Calculated properties

[r2SCAN] hexagonal pentatitanium trisilicide (P6₃/mcm), Mg interstitial (Mgᵢ): local magnetic moment on Mg = 0 Bohr magnetons, V_rel = 17.5 Å³, closest Mg-Ti contact = 2.55 Å, closest Mg-Si contact = 3.13 Å